formula  space group  functional  remark  result
AgGeSiP3  Cm, monoclinic  HSE06 + spin-orbit coupling  -  σ/τ (undoped, 300 K) 0.0053 ×10¹⁸ per Ω m s; σ/τ (undoped, 600 K) 0.34 ×10¹⁸ per Ω m s; σ/τ (undoped, 900 K) 1.8 ×10¹⁸ per Ω m s
Zn2GeSiP4  I-4  HSE06 + spin-orbit coupling  -  σ/τ (undoped, 900 K) 6.6e-05 ×10¹⁸ per Ω m s
NaSnP  P6_3mc, hexagonal  HSE06 + spin-orbit coupling  -  a-axis electrical conductivity per relaxation time σ/τ of the undoped material at 600 K 0.00054 ×10¹⁸ per Ω m s; a-axis electrical conductivity per relaxation time σ/τ of the undoped material at 900 K 0.026 ×10¹⁸ per Ω m s; ratio of c-axis electrical conductivity to relaxation time at 600 K without doping 0.0010 ×10¹⁸ per Ω m s; ratio of c-axis electrical conductivity to relaxation time at 900 K without doping 0.050 ×10¹⁸ per Ω m s
Sn3O4  Pbam, orthorhombic  r²SCAN + spin-orbit coupling  The undoped crystal's own electrons and holes change the coefficient by 10 μV/K or more up to 10¹⁸ per cm³ at 900 K, and the second set's often at heavier doping and lower temperature too. Those values hang on the gap, and on giving electrons and holes the same relaxation time. r2SCAN usually makes a gap too narrow. HSE06 gives these bands a gap of 1.77 eV  a-axis electrical conductivity per relaxation time σ/τ of the undoped material at 600 K 1.1e-05 ×10¹⁸ per Ω m s; a-axis electrical conductivity per relaxation time σ/τ of the undoped material at 900 K 0.0014 ×10¹⁸ per Ω m s; intrinsic σ/τ along b at 600 K 1.9e-05 ×10¹⁸ per Ω m s; intrinsic σ/τ along b at 900 K 0.0025 ×10¹⁸ per Ω m s; ratio of c-axis electrical conductivity to relaxation time at 600 K without doping 5.2e-05 ×10¹⁸ per Ω m s; ratio of c-axis electrical conductivity to relaxation time at 900 K without doping 0.0078 ×10¹⁸ per Ω m s